{"formula": "H-passivated Si0.5Ge0.5(100)-2×1 (one H on every dimer atom) after an uptake of 2.4 HCl/nm²", "case": "recoil ejection of H from the surface, H recoil perpendicular to and away from the surface, site 1.84 Å below the outermost atom, 1 H–Ge surface bond, cell area 1.22 nm², 0 K", "xc": "RPBE on r²SCAN geometries", "remark": "not checked against measurements", "vertical dissociation energy for removing a neutral hydrogen atom at fixed geometry [eV]": 2.95}
{"formula": "amorphous In-Ga-Zn-O (In:Ga:Zn = 1:1:2)", "case": "Zn atom (bonded to 4 O at 1.93 to 2.06 Å), non-defective cell, melt-quench realization 7", "xc": "r²SCAN", "remark": "such values missed their lab check; a learned potential made the glass", "⁶⁷Zn quadrupolar coupling constant C_Q [MHz]": 15.7, "EFG tensor asymmetry": 0.38}
{"formula": "α-cristobalite SiO2(101) surface with 4.9 single silanol groups per nm²", "case": "intact adsorbed ethylenediamine, coverage = 0.61/nm2", "xc": "r²SCAN on r²SCAN+rVV10 geometries", "vacuum level with the adsorbate relative to that of the adsorbate-free surface [eV]": -0.83}
{"formula": "single In adatom on the bare Ti termination of TiN(111)", "xc": "transition-state theory on r²SCAN+rVV10 with rev-vdW-DF2's prefactor", "remark": "this method missed its lab check on barriers; the program warned about an electronic state; the slab's magnetism may be an artefact", "hopping rate per path in the easiest direction at 25 °C [s⁻¹]": 7.8e+10}
{"formula": "hexagonal lanthanum oxide", "case": "Fe_La, charge 0, spin 5/2, about C3v symmetry, nucleus: O with 1 Fe at 1.90 Å and 3 La at 2.51 to 2.59 Å, 1.9 Å from the atom with the most spin, mean of 3 alike", "xc": "HSE06", "site-projected net spin of p character (PAW sphere) [electrons]": 0.149}
{"formula": "AlH(CH3)2(ad) → Al(CH3)2(ad) + H(ad) on Al/Ni-terminated NiAl(110) precovered with 7.5 × 10¹⁴ Cl atoms/cm²", "case": "A = 0.94 nm²", "xc": "harmonic transition-state theory on r²SCAN+rVV10//rev-vdW-DF2", "remark": "the same calculation in rev-vdW-DF2 missed its lab check on clean surfaces' barriers; the layer rearranges into a higher form than its reference, and a lower one may exist; the saddle has no imaginary mode on a rigid slab; the saddle is mainly another motion than the bond's breaking", "log10 of the rate constant of the forward reaction in s⁻¹ at 200 °C": 11.4, "log10 of the rate constant of the forward reaction in s⁻¹ at 300 °C": 11.6, "log10 of the rate constant of the forward reaction in s⁻¹ at 400 °C": 11.8, "log10 of the reverse reaction rate per site in s⁻¹ at unit coverages and 300 °C": 9.2}
{"formula": "trisilylamine adsorbed on β-Si3N4(0001) with 6.0 OH and 6.0 NH per nm²", "case": "coverage 0.67 per nm², intact", "xc": "r²SCAN+rVV10", "remark": "not checked against measurements; the surface is metastable, as it has a lower form", "adsorption energy (negative if bound) [eV]": -0.56}
{"formula": "monoclinic HfO2", "sg": "P21/c", "case": "N on O's site next to Ta on Hf's site, charge +1, spin 1/2, on the O site with 3 Hf at a mean 2.08 Å, about C1 symmetry, nucleus: O with 3 Hf at 2.03 to 2.16 Å, 2.8 Å from the atom with the most spin", "xc": "r²SCAN on HSE06 geometries", "remark": "this charge is never the stable one", "C_Q(¹⁷O) [MHz]": 0.78, "∫(ρ↑ − ρ↓) dV over the atom's Voronoi cell [electrons]": 0.032}
{"formula": "step in which adsorbed RhCl(PF3)2 and adsorbed Si react to give adsorbed Rh(PF3)2 and adsorbed SiCl on Rh(211)", "xc": "harmonic transition-state theory on optB88-vdW//rev-vdW-DF2", "remark": "the same calculation in rev-vdW-DF2 missed its lab check on barriers; a bond is so stretched that an adsorbate may be little more than its pieces; a lower path, on which other bonds change too, may exist; the barrier may be far too high, as the path may not begin at the reactant's lowest pose", "base-10 logarithm of the per-site forward rate constant in s⁻¹ at 200 °C and unit coverages": -3.6, "base-10 logarithm of the per-site forward rate constant in s⁻¹ at 300 °C and unit coverages": -0.8, "base-10 logarithm of the per-site forward rate constant in s⁻¹ at 400 °C and unit coverages": 1.2}
{"formula": "amorphous oxide of Ga and Zn in the atomic ratio 2:1", "case": "O atom (bonded to 3 Ga; 3.01 Å from the defect) at an O vacancy with one H 3.4 Å away (charge +1; as H on metal; the missing O was bonded to 2 Ga and 1 Zn; the metals nearest to the vacant site are Ga at 1.7 Å, Ga at 2.0 Å, Zn at 2.1 Å, Ga at 3.3 Å and Zn at 3.4 Å)", "xc": "LAK on r²SCAN geometries", "remark": "such values missed their lab check; a learned potential made the glass", "electric quadrupole coupling constant C_Q of the O-17 nucleus [MHz]": 4.16}
{"formula": "Rh2Si", "sg": "Pnma", "case": "Co2Si-type structure, axes b < a < c, in tension along [100], other stresses relaxed", "xc": "r²SCAN", "strain energy at 15% tensile strain [meV per atom]": 59.8, "strain energy at 17.5% tensile strain [meV per atom]": 80.1, "strain energy at 18.8% tensile strain [meV per atom]": 90.9, "strain energy at 20% tensile strain [meV per atom]": 101.6, "strain energy at 22.5% tensile strain [meV per atom]": 121.4}
{"formula": "zircon-type hafnium silicate", "case": "F_O–N_O center, charge 0, atom: N with 1 Si at 1.62 Å and 2 Hf at 2.08 to 2.13 Å, part of the defect", "xc": "r²SCAN ΔSCF", "remark": "such values missed their lab check", "N 1s core-level binding energy shift relative to substitutional N on the O site in charge state -1 [eV]": 0.76, "initial-state term of ΔE_B(N 1s) (reference: N on the O site, defect charge -1) [eV]": 0.67, "final-state contribution to the N 1s core-level shift relative to N on the O site in charge state -1 [eV]": 0.09}
{"formula": "reaction H2* → 2 H* on Al-terminated θ-CuAl2(001) precovered with 21.9 H per nm²", "case": "A = 1.46 nm²", "xc": "r²SCAN+rVV10//rev-vdW-DF2", "remark": "the same calculation in rev-vdW-DF2 missed its lab check on clean surfaces' barriers; a stray imaginary mode, so a lower structure may lie near; the surface itself rearranges; the layer rearranges into a higher form than its reference, and a lower one may exist", "barrier height from the adsorbed reactant to the transition state [eV]": 1.11}
{"formula": "amorphous oxide of In and Ga in the atomic ratio 3:1", "case": "In atom (bonded to 6 O; 3.06 Å from the defect) at interstitial H (charge +1; as a hydroxyl; nearest metals Ga at 2.4 Å, In at 2.6 Å, In at 2.7 Å, In at 2.8 Å and In at 3.1 Å)", "xc": "r²SCAN", "remark": "not checked against measurements; a learned potential made the glass; without the cell's charged background, about 0.2 eV higher per unit of positive charge; with the core hole its sign may differ", "initial-state In 1s core-level shift (CLS) from the mean In binding energy in the defect-free film [eV]": -0.34, "initial-state In 1s core-level shift (CLS) from the same atom's binding energy in the pristine structure [eV]": 0.06}
{"formula": "interstitial C atom in the vicinity of the a-Al2O3/a-InGaZn4O7 interface", "case": "1.8 Å into the amorphous InGaZn4O7 from interface 1, bonded to 3 O at charge +4, bonded to 1 O + 2 Zn at charge 0, Fermi level at the VBM of amorphous InGaZn4O7, against graphite", "xc": "HSE06", "remark": "one site in one model; not converged with the cell's size; its depth differs with its charge; not checked against measurements", "formation energy (q = +4) [eV]": -6.93, "formation energy (q = +3) [eV]": -3.69, "formation energy (q = +2) [eV]": -2.01}
{"formula": "an α-In2Se3-type monolayer of AlInSe3 (Se-Al-Se-In-Se from the bottom)", "case": "the polar form is the one with its fourfold metal below, uniform polarization reversal at fixed lattice", "xc": "PBEsol", "remark": "not checked against measurements", "ΔE_sw from the polar form [meV per 5-atom cell]": 93.36, "backward polarization reversal barrier from the reversed form [meV per 5-atom cell]": 77.12}
{"formula": "Ga dangling bond with As, As, O back bonds plus an extra Br, near the interface of Al2O3 and cation-terminated In0.5Ga0.5As(001)", "case": "d = 0.4 Å into In0.5Ga0.5As, measured from interface 1 (Al2O3 on the upper, cation-terminated (001) face of In0.5Ga0.5As)", "xc": "HISS", "remark": "one site in one model; shallow levels aren't counted; a lower structure may be missing", "thermodynamically stable charge state for all Fermi levels in the In0.5Ga0.5As gap [e]": 0.00}
{"formula": "RhAl", "sg": "Pm-3m", "case": "Zn on Al's site, rich limits set by the pure elements or spontaneous vacancies, ignoring other compounds", "xc": "PBEsol on r²SCAN geometries", "remark": "not checked against measurements", "Zn impurity formation energy in the Rh-rich limit, referenced to bulk Zn [eV]": -1.34, "Zn impurity formation energy in the Al-rich limit, referenced to bulk Zn [eV]": 0.60}
{"formula": "non-crystalline Ga2O3", "case": "reaction Ga-O + NH3 → Ga-NH2 + H-O of one molecule with one Ga-O bond, in the pre-reaction complex at one representative 2.01 Å Ga–O bond, attacked Ga coordinated by 6 O, leaving O by 3 Ga at 112° and 136° to that bond", "xc": "r²SCAN+rVV10", "remark": "a learned potential made the glass; other bonds change too", "QTAIM charge of the attacked Ga center [e]": 1.98, "Bader charge q(O) of the leaving atom [e]": -1.30, "Bader effective charge of the N atom originating from the molecule [e]": -1.33, "Bader effective charge of the H atom that undergoes transfer [e]": 0.47}
{"formula": "Si2N2O", "sg": "Cmc21", "case": "Al on Si's site next to C on N's site, charge 0, atom: Al with 1 O at 1.69 Å, 2 N at 1.81 to 1.83 Å and 1 C at 1.96 Å, part of the defect", "xc": "r²SCAN ΔSCF", "remark": "such values missed their lab check, which had only other elements", "initial-state term of ΔE_B(Al 2p) (reference: Al on the Si site, defect charge -1) [eV]": 0.74}
{"formula": "periclase (magnesium oxide)", "case": "N_O–H_i center, charge -1, spin 1/2, about Cs symmetry, nucleus: O with 1 H at 1.91 Å and 6 Mg at 2.02 to 2.26 Å, 1.91 Å from the atom with the most spin, mean of 2 alike", "xc": "HSE06", "remark": "this charge is never the stable one; the sign means little, as η is near 1", "C_Q(¹⁷O) [MHz]": 0.66, "asymmetry parameter of the electric-field-gradient (EFG) tensor": 0.97}
{"formula": "gaseous Sb(NEtMe)2(OH)", "case": "name: bis(ethylmethylamido)(hydroxo)antimony", "xc": "ωB97M-V//ωB97X-D3(BJ)", "remark": "not checked against measurements", "vertical ionization energy [eV]": 7.83, "adiabatic ionisation energy [eV]": 7.17}
{"formula": "non-crystalline CaMgSi2O6", "case": "one N2 molecule", "xc": "transition-state theory on r²SCAN on r²SCAN+rVV10 geometries", "remark": "not checked against measurements; a learned potential made the glass; uncertain by an order of magnitude or more; a real film may be far more permeable; in some cells a lower path may be missing", "log10 of the permeation coefficient in mol/(m·s·Pa) (low-pressure limit, 25 °C, median of 5 cells)": -53.9, "log10 of the permeation coefficient in mol/(m·s·Pa) (low-pressure limit, 200 °C, median of 5 cells)": -39.6, "log10 of the permeation coefficient in mol/(m·s·Pa) (low-pressure limit, 400 °C, median of 5 cells)": -32.3, "log10 of the permeation coefficient in mol/(m·s·Pa) (low-pressure limit, 900 °C, median of 5 cells)": -24.9}
{"formula": "InP (F-43m) with As on 6.25% of the P sites (1.2×10²¹ cm⁻³)", "case": "periodic array of neutral dopants, at the undoped r2SCAN+rVV10 lattice, no spin-orbit coupling", "xc": "HSE06 on r²SCAN geometries", "remark": "not checked against measurements", "VBM shift upon doping, with host-core alignment [eV]": 0.034, "VBM spectral weight [%]": 99, "fraction of the valence band edge state on arsenic [%]": 5.9, "CBM shift upon doping, with host-core alignment [eV]": 0.001, "spectral weight retained by the conduction band edge [%]": 100, "CBM weight on As [%]": 2.8}
{"formula": "the reaction SiH4* + Cl* → SiH3* + HCl* on Mo(321) precovered with 7.2 Cl per nm²", "case": "1.11 nm² cell", "xc": "harmonic transition-state theory on optB88-vdW//rev-vdW-DF2", "remark": "the same calculation in rev-vdW-DF2 missed its lab check on clean surfaces' barriers; an adsorbed state may be short-lived; it may split as it lands; the barrier may be far too high, as the path may not begin at the reactant's lowest pose; the layer rearranges into a higher form than its reference, and a lower one may exist; the path's real top is probably higher; a lower path, on which other bonds change too, may exist; only an estimate, as no saddle converged", "base-10 logarithm of the per-site forward rate constant in s⁻¹ at 200 °C and unit coverages": -20.6, "base-10 logarithm of the per-site forward rate constant in s⁻¹ at 300 °C and unit coverages": -14.8, "base-10 logarithm of the per-site forward rate constant in s⁻¹ at 400 °C and unit coverages": -10.6}
{"formula": "gas-phase dissociation SeMe(OtBu)⁺ → Se(OtBu) + CH3⁺", "xc": "ωB97M-V//ωB97X-D3(BJ)", "remark": "not checked against measurements", "D(0 K) [eV]": 4.54}
{"formula": "a regular Si-Si bond with added OH near the interface of nitrided SiO2 on Si(001)", "case": "1.2 Å into the Si from interface 1", "xc": "r²SCAN", "remark": "one site in one model; a lower structure may be missing; its rebonding leaves an atom further out short of a bond; the defect moves or rebonds away from this site; not checked against measurements", "dissociation energy into the defect plus a free OH radical (positive if bound), charge 0 conserved [eV]": 2.77}
{"formula": "gas-phase dissociative electron attachment e⁻ + Si(GeH3)(NMe2)3 → Si(GeH3)(NMe2)2⁻ + NMe2", "xc": "r²SCAN-D4//ωB97X-D3(BJ)", "remark": "not checked against measurements", "E_th (thermochemical, 0 K) [eV]": 2.38}
{"formula": "cubic carbon", "sg": "Fd-3m", "case": "selenium replacing carbon at the intrinsic stacking fault on the (111) plane, charge state 0", "xc": "HSE06 on r²SCAN geometries (VASP)", "remark": "not checked against measurements; a lower structure may be missing", "E_seg at the site nearest the fault plane, negative for binding [eV]": -0.706}
{"formula": "the reaction Ru(cymene)(chd)* → Ru(cyclo[CH2CHCHCHCHCH])(cymene)* + H* on Ru(0001) precovered with 7.5 O per nm²", "case": "1.59 nm² cell, chd: 1,3-cyclohexadiene, cymene: p-cymene", "xc": "RPBE//rev-vdW-DF2", "remark": "any barrier to entering the layer is left out", "TS energy vs. gas-phase reactant [eV]": 1.41}
{"formula": "polar orthorhombic (Pca21) ZrO2 with La on 6.25% of the cation sites and compensating vacancies on 1.56% of the O sites", "case": "clamped to the polar phase's (111) plane at -1% biaxial strain, in its own lowest orientation, one quasi-random Zr30La2O63 cell", "xc": "HSE06 on r²SCAN+rVV10 geometries", "remark": "not checked against measurements", "shift of the highest occupied level from its position in the polar Pca2_1 film, using anion alignment [eV]": 0.00, "CBM relative to the polar Pca21 film's CBM, anion-aligned [eV]": 0.00}
{"formula": "wurtzite gallium nitride", "sg": "P6_3mc", "case": "Li_Ga–Si_Ga center, charge 0, Cs symmetry, local vibrational mode: the 11th highest of 11, in a phonon gap", "xc": "r²SCAN", "remark": "its lab check passed, but had no case like this", "harmonic vibrational frequency shift on substituting ³⁰Si for the defect's ²⁸Si [cm^-1]": -1.3, "harmonic isotope shift for ⁷Li → ⁶Li substitution at the defect Li site [cm^-1]": 11.5, "Δω_harm (¹⁴N → ¹⁵N at an N site 1.73 Å from the defect Si) [cm^-1]": -1.8}